Computed values

Compound & Space group & Method & Calculated energy band gap [eV] & experiment \\
\hline
NaCl-type magnesium selenide & - & hybrid DFT (HSE06) & 2.65 & MgSe (zinc blende, F-43m): band gap = 4.05 eV (300 K) \\
GaLa$_{2}$Ni$_{16}$ & No. 160 & DFT (r2SCAN) & 0.00 & - \\
Mo$_{5}$Ti & No. 12 & DFT (r2SCAN) & 0.00 & - \\